{"formula": "H_i at the Si₃N₄/GaN interface for both polarities of GaN", "case": "4.9 Å into the GaN from interface 2, the N face, (000-1), of GaN against Si3N4, bonded to 1 N at charge +1, bonded to 3 Ga at charge -1", "xc": "HISS", "remark": "one site in one model; a metastable level in HSE06; the same calculation in HSE06 missed its lab check", "transition level above valence band of GaN (0/-1) [eV]": 2.41}
{"formula": "amorphous In-Ga-Zn oxide (In:Ga:Zn = 1:2:1)", "case": "Zn atom (neighbours O at 1.92, 1.95 and 2.02 Å; H at 1.80 and 1.89 Å; nearest metal Ga at 3.11 Å; 1.79 Å from the defect) at an O vacancy holding two H (charge 0; as two H on metals; the missing O was bonded to 1 In, 1 Ga and 1 Zn; nearest metals Zn at 1.8 Å, Ga at 2.1 Å, In at 2.6 Å, Ga at 3.1 Å and Ga at 3.2 Å)", "xc": "r²SCAN", "remark": "not checked against measurements; a learned potential made the glass; with the core hole its sign may differ", "initial-state Zn 1s binding-energy shift (relative to its element's mean in the defect-free film) [eV]": 0.33, "initial-state Zn 1s binding-energy shift (relative to the same atom without the defect) [eV]": 0.78}
{"formula": "amorphous mixed oxide of indium, gallium and zinc in the atomic proportions 2:3:1", "case": "O atom (bonded to 1 In, 1 Ga and 1 Zn; 3.62 Å from the defect) at an O vacancy holding two H (charge +2; as one H on metal and a hydroxyl; the missing O was bonded to 2 In and 1 Ga; nearest metals Ga at 1.8 Å, In at 2.1 Å, In at 2.5 Å, Ga at 2.9 Å and Zn at 3.1 Å)", "xc": "LAK on r²SCAN geometries", "remark": "such values missed their lab check; a learned potential made the glass; the sign means little, as η is near 1", "quadrupole coupling C_Q of ¹⁷O [MHz]": -5.15}
{"formula": "OH-terminated amorphous HfO₂ (6.7 OH nm⁻²)", "case": "N atom (bonded to 2 H and C, and to Hf of the surface) of intact adsorbed tBuNH2, coverage 0.84 per nm²", "xc": "HSE06 ΔSCF on r²SCAN+rVV10 geometries", "remark": "its lab check passed, but had no case like this; one small patch, and a learned potential made the glass", "core-level N 1s binding energy (from the vacuum level of the adsorbate-free surface, calibrated to one measured line) [eV]": 404.26}
{"formula": "hexagonal tantalum disilicide", "sg": "P6₂22", "case": "Rh-on-Ta substitution", "xc": "PBEsol on r²SCAN geometries", "remark": "not checked against measurements", "solution energy (against bulk Rh and bulk Ta) [eV]": 0.91}
{"formula": "wurtzite AlN", "sg": "P63mc", "case": "Hg on Al's site, charge +1, spin 1, about Cs symmetry, nucleus: Hg with 4 N at 2.11 to 2.26 Å, part of the defect, 2.26 Å from the atom with the most spin", "xc": "DD-PBE0 on HSE06 geometries", "net spin on the atom (in its Voronoi cell) [electrons]": 0.175}
{"formula": "adsorbate-free GaP(110)", "case": "recoil ejection of Ga from the surface, kick along the outward normal to the Ga atom, which has 3 Ga-P bonds to the surface and lies 0.60 Å below the highest atom, 1.25 nm² cell at 0 K", "xc": "r²SCAN", "mean length of its Ga-P bonds to the surface (before the kick) [Å]": 2.31, "Bader charge of the kicked Ga (before the kick) [e]": 0.79, "mean Bader charge of the P bonded to it (before the kick) [e]": -0.79}
{"formula": "isolated slab with 6 metal-atom layers built from bulk ferroelectric Pca21 Hf₀.₅Zr₀.₅O₂ in the (111) orientation", "case": "polar axis c, Hf and Zr in alternate planes, with 1 × (OH⁻ added on the positive face and H⁺ added on the negative face), doped with 1 Ge for Hf per 45 Å² cell, dopants in the outermost cation layer at the polarization's negative face", "xc": "r²SCAN+rVV10", "remark": "not checked against measurements; includes a lasting rearrangement of the host; sensitive to the arrangement of H", "change on doping in the vacuum-level step (polarization's positive face minus polarization's negative face) [eV]": -0.05}
{"formula": "SiMe3(NMe2) adsorbed on bare Ni(100)", "case": "coverage 1.04 per nm², intact", "xc": "vdW-DF2", "shortest bond from adsorbate N to surface Ni [Å]": 2.33}
{"formula": "zinc-blende indium(III) phosphide", "sg": "F4̄3m", "case": "complex of a Be-on-In substitution and antisite P on the In sublattice, charge -1, Cs symmetry, local vibrational mode: the 8th highest of 13 found about its light atoms, mostly of atoms other than the defect's Be and P, in a phonon gap", "xc": "r²SCAN", "remark": "further local modes may be missing; the cell may be too small", "share of the mode's kinetic energy (on a P 2.24 Å from the defect's Be, the higher in share of 2 such)": 0.22, "share of the mode's kinetic energy (on a P 2.32 Å from the defect's P, the higher in share of 2 such)": 0.18, "share of the mode's kinetic energy (on a P 2.32 Å from the defect's P, the lower in share of 2 such)": 0.17, "share of the mode's kinetic energy (on a P 2.90 Å from the defect's P)": 0.09, "share of the mode's kinetic energy (on a P 2.26 Å from the defect's Be, the higher in share of 2 such)": 0.05, "share of the mode's kinetic energy (on a P 2.26 Å from the defect's Be, the lower in share of 2 such)": 0.04}
{"formula": "Ga₂O₃ with an amorphous structure", "case": "one Ar atom, at one cell's lowest site, centred 2.26 Å from the nearest atom of the undisturbed glass, closest contact Ar to O 2.68 Å, at rest", "xc": "r²SCAN+rVV10", "remark": "a learned potential made the glass; bonds of the glass change", "Bader charge of Ar [e]": -0.02, "largest displacement of an atom of the glass [Å]": 0.49, "strain energy of the glass [eV]": 0.40, "strain energy that stays once the gas is removed [eV]": 0.04}
{"formula": "SiHCl₃ adsorbed on the F-precovered Si-terminated C54-TiSi₂(111) surface (13.2 F/nm²)", "case": "1.36 nm² cell", "xc": "r²SCAN+rVV10//rev-vdW-DF2", "remark": "the same calculation in rev-vdW-DF2 missed its lab check on clean surfaces; the surface itself rearranges; the layer rearranges into a lower form than its reference; the search may have missed a lower arrangement of the layer; may include a further rebuilding of the surface; the layer is metastable", "adsorption energy (negative if bound) [eV]": -0.41}
{"formula": "Si₄O₅N₂ with an amorphous structure", "case": "reaction Si-O + H2 → Si-H + H-O of one molecule with one Si-O bond, at one 1.62 Å bond picked as typical, with the attacked Si bonded to 3 O and 1 N, and the leaving O to 2 Si at an angle of 124° to the bond", "xc": "r²SCAN on r²SCAN+rVV10 geometries", "remark": "barely checked against measurements; a learned potential made the glass; probably about 0.2 eV too low, to judge by coupled cluster on molecules; the attacked bond doesn't fully break", "transition-state energy (relative to the free gas and the empty glass) [eV]": 2.67, "activation barrier (from the molecule's lowest state beside the bond) [eV]": 2.63}
{"formula": "cubic scandium(III) oxide", "case": "Zr-on-Sc substitution, on the Sc site with 6 O neighbours at a mean 2.12 Å, net spin 1 μB at charge 0 and 0 μB at charge -1", "xc": "HISS", "remark": "one charge is never the lowest (negative U); such barriers missed their lab check, and real ones can be far lower", "classical capture barrier from the configuration-coordinate curves (electron capture at charge 0) [eV]": 0.03, "Marcus capture barrier (electron capture at charge 0) [eV]": 0.03}
{"formula": "gaseous GeCl3", "case": "name: trichlorogermyl radical", "xc": "binary-encounter-Bethe (BEB) theory on G0W0 levels//ωB97X-D3(BJ)", "remark": "not checked against measurements", "electron energy at the peak of the ionization cross section [eV]": 66}
{"formula": "a-GaZnO (Ga:Zn = 1:2)", "case": "O atom (bonded to 2 Ga and 1 Zn at 1.84 to 1.91 Å), defect-free, quenched sample 4", "xc": "r²SCAN", "remark": "such values missed their lab check; a learned potential made the glass", "quadrupole coupling C_Q of ¹⁷O [MHz]": 3.66, "field-gradient asymmetry η": 0.45}
{"formula": "wurtzite gallium(III) nitride", "case": "complex of a B-on-Ga substitution and a Li-on-Ga substitution, net spin 0 μB at charge 0 and 1 μB at charge -1", "xc": "HSE06", "remark": "the same atoms are lower as another defect; a lower electronic state was found; the carrier changes its orbital on the way; one vibration describes it poorly; from an extrapolated curve; such barriers missed their lab check, and real ones can be far lower", "classical capture barrier from the configuration-coordinate curves (electron capture at charge 0) [eV]": 0.14}
{"formula": "cubic platinum dialuminide", "sg": "Fm3̄m", "case": "Cᵢ diffusion, at rest C takes a site of Pt and pushes that atom out", "xc": "r²SCAN", "remark": "not checked against measurements; the lowest interstitial has a host atom off its site, which may take a high barrier to reach; in the undisturbed crystal it would dissolve less, bind to vacancies more strongly and perhaps move faster", "migration barrier for diffusion in three dimensions (without zero-point energy) [eV]": 1.53, "migration barrier for diffusion in three dimensions (with zero-point energy) [eV]": 1.52}
{"formula": "reaction AlH3(N(CH3)3)* → AlH2(N(CH3)3)* + H* on Ir(111) precovered with 1.9 hfac per nm²", "case": "1.61 nm² cell, hfac: hexafluoroacetylacetonate", "xc": "rev-vdW-DF2", "Al-H distance in the transition state (breaking bond) [Å]": 3.04, "magnitude of the transition state's imaginary frequency (rigid slab) [cm-1]": 191, "net Bader charge on the adsorbate in the transition state [e]": 1.66, "zero-point correction to the forward barrier [eV]": -0.07}
{"formula": "iron adatom on free-standing monolayer hexagonal BN", "xc": "HSE06", "remark": "such values missed their lab check", "transition level above valence band (+1/0) [eV]": 1.40, "transition level relative to the vacuum level (+1/0) [eV]": -5.17, "transition level above valence band (0/-1) [eV]": 5.31, "transition level relative to the vacuum level (0/-1) [eV]": -1.26}
{"formula": "clean monoclinic ZrO₂(1̄11) slab", "case": "surface Zr atom (bonded to 6 O, and to C of the adsorbate; 0.9 Å below the adsorbate-free surface's top heavy atom) beside intact adsorbed AlMe2Cl, coverage 0.75 per nm²", "xc": "PBEsol ΔSCF on r²SCAN+rVV10 geometries", "remark": "its lab check passed, but had no case like this; less sure for a transition metal in a compound", "core-level Zr 3d5/2 binding-energy shift (relative to the substrate's own line) [eV]": 0.11}
{"formula": "TiN(111) with a complete NH monolayer at the would-be N positions", "case": "surface Ti atom (bonded to 3 N, and to 2 F of the adsorbate; 0.9 Å above the adsorbate-free surface's top heavy atom) beside reacted SF6 (split into F4S (with no bond to the surface) and 2 × F (on Ti)), coverage 1.08 per nm²", "xc": "r²SCAN ΔSCF on r²SCAN+rVV10 geometries", "remark": "its lab check passed, but had no case like this; an idealized termination; its calibration, in a metal, may not carry over; other products may be lower", "core-level Ti 2p3/2 binding energy (from the Fermi level, calibrated to one measured line) [eV]": 456.21}
{"formula": "diffusion of the F interstitial or interstitialcy along the (10-12) twin boundary in WC-type TaN", "xc": "PBEsol", "remark": "not checked against measurements; may depend on the cell's width", "migration barrier (along [10-1-1]) [eV]": 4.01, "migration barrier in the easiest direction minus the bulk's [eV]": -1.56, "migration barrier in the easiest direction minus the bulk's, plus the segregation energy [eV]": -4.99}
{"formula": "As₂Se₃ with an amorphous structure", "case": "one CO molecule, at one cell's bottleneck, centred 2.24 Å from the nearest atom of the undisturbed glass, closest contact C to As 2.77 Å", "xc": "r²SCAN on r²SCAN+rVV10 geometries", "remark": "not checked against measurements; a learned potential made the glass; one of the path's saddles is unconfirmed, so the barrier may be too low; a lower path may be missing", "barrier to permeation (highest point of the easiest path through the glass, relative to the free gas) [eV]": 1.14, "barrier to diffusion (highest point of the easiest path through the glass, relative to the lowest site) [eV]": 1.05}